DFT results

PET-OMAD-S (machine-learned potential) run on I3 Tl1 (0 0 1) [Pnma], 9.6 Å film finished: surface energy γ = 0.08 J m-2
LDA run on Co2 V1 [C2/m] finished: magnetic moment per atom = 0.41 μ_B/atom
PBEsol run on Mg1 Rh2 Si2 Y1 [C2/m] finished: V/N = 16.4 Å³/atom
r2SCAN run on ordered Cd₀.₈Zn₀.₂O [R3m], Ga substituting for Zn, 1 in 4 finished: lattice constant a = 3.485 Å, c-axis length = 43.84 Å, average distance from the dopant site to its 4 nearest neighbors = 1.916 Å, volume change per atom = 0.179 %